crystal	space group	system	functional	calculated lowest direct band-gap energy E_dir [eV]
Hg3ZrSe2Br6	P21/c	(001) surface, 20.3 Å film	HSEsol	2.291